formula & space group & case & observed & functional & remark & net magnetic moment μ [μB/atom] \\
\hline
tetragonal Re$_2$Co$_2$Pd$_2$GaAl & P$\bar{4}$m2 & - & - & HSE03 & - & 0.7 \\
tetragonal MnFePtNi$_9$ & P4mm & -1.2% biaxial strain in the (001) plane & - & DFT-PBEsol & - & 1.0 \\
trigonal Cr$_4$ZrSe$_8$ & P$\bar{3}$m1 & +2.25% biaxial strain in the (0001) plane, other dimensions held & - & hybrid DFT (HSE06) & - & 0.9 \\
monoclinic FeCu$_2$ & P2$_1$/m & on the lattice of FeIr2 & - & BEEF-vdW & - & 0.0 \\
tetragonal Ru$_2$Ir$_9$Co & P4/mmm & - & - & DFT (r2SCAN) & doubtful & 0.2 \\
monoclinic Ca$_2$RuNbO$_6$ & C2/m & - & - & MS-PBEl & - & 0.1 \\
orthorhombic MnNi$_5$Ga$_6$ & Immm & +2% biaxial strain in the (001) plane & - & SOGGA & not the ground state & 0.2 \\
orthorhombic Mn$_3$P & Cmcm & -0.8% uniaxial strain along [010] & - & DFT-PBEsol & - & 0.3 \\
trigonal PdNi$_6$Co$_3$Sn$_2$ & P$\bar{3}$m1 & - & - & DFT (r2SCAN) & - & 0.6 \\
cubic TiAg & Fd$\bar{3}$m & - & - & DFT (r2SCAN) & - & 0.9 \\
trigonal Ba$_3$MnSb$_2$O$_6$ & P$\bar{3}$m1 & at 9 GPa & - & LDA+U & - & 0.4 \\
tetragonal Ba$_2$MnZn$_2$As$_2$O$_2$ & I4/mmm & spins alternating (101) planes & - & DFT-PBEsol & - & 0.0 \\
hexagonal CoNiAg$_2$ & P$\bar{6}$m2 & - & - & r2SCAN+rVV10 & - & 0.6 \\
monoclinic Co$_3$FeNi$_4$ & Cm & - & - & DFT-PBEsol & - & 1.2 \\
hexagonal PuF$_3$ & P6$_3$/m & - & - & DFT (r2SCAN) & - & 1.2 \\
cubic CrAu$_3$ & Pm$\bar{3}$m & -1% biaxial strain in the (001) plane & - & DFT (LDA) & - & 1.1 \\
hexagonal TiCo$_7$ & P$\bar{6}$m2 & - & - & BLYP & doubtful & 1.0 \\
orthorhombic Mn$_2$Fe$_3$Pt$_2$Ni & Pmm2 & - & - & r2SCAN+rVV10 & not the ground state & 2.3 \\
monoclinic ZrTa$_2$VS$_8$ & P2/m & - & - & rVV10 & - & 0.2 \\
tetragonal TiCoNi & I4mm & at 7.5 GPa & - & MS-B86bl & - & 0.3 \\
orthorhombic Fe$_3$PdPtNi$_7$ & Pmmm & - & - & r2SCAN+rVV10 & - & 1.3 \\
tetragonal V$_4$Mo$_3$Fe & P4/mmm & - & - & LAK & doubtful & 0.0 \\
tetragonal MnMo & P4/nmm & - & - & BEEF-vdW & not the ground state & 0.7 \\
tetragonal SmRhP & I4$_1$md & - & - & HSE12s & - & 1.7 \\
tetragonal ZnMn$_4$Se$_2$Te$_3$ & I$\bar{4}$m2 & - & - & DFT-PBEsol & - & 1.9 \\
Fe3GaTl2 & P4/mmm & - & - & DFT-PBEsol & doubtful & 1.1 \\
tetragonal SrMnP & P4/nmm & at 3 GPa & - & DFT-PBEsol & - & 0.5 \\
orthorhombic TaVO$_4$ & Pmc2$_1$ & - & - & hybrid DFT (HSE06) & - & 0.3 \\
Cs2FeBrF6 & I4/mmm & spins alternating (101) planes & - & N12-SX & - & 0.0 \\
tetragonal Fe$_4$CoAl$_5$ & P4/mmm & - & - & DFT (LDA) & - & 0.2 \\
cubic MnHg$_3$Se$_4$ & P$\bar{4}$3m & +1% biaxial strain in the (111) plane, other dimensions held & - & r2SCAN+rVV10 & - & 0.6 \\
rhombohedral MnFeCoNi & R3m & +3% biaxial strain in the (0001) plane & unstrained MnFeCoNi (fcc, Fm-3m): saturation moment per atom 0.19 μB (as-cast, not at 0 K) & optPBE-vdW & - & 0.9 \\